First-principles data

GaF3(01-12) at its fivefold site, reaction Ga* + NH3(g) → Ga(NH3)* at a top Ga atom (originally bonded to 5 F), 2.01 nm² cell by RPBE//r2SCAN+rVV10 (remark: not checked against measurements) → reaction energy of the ligand's uptake -1.66 eV